crystal & symmetry & method & remark & bulk modulus B0 [GPa] \\
\hline
AgCo₂BO₄ & I4̄2m & PET-OMat-S (machine-learned potential) & not the ground state & 143 \\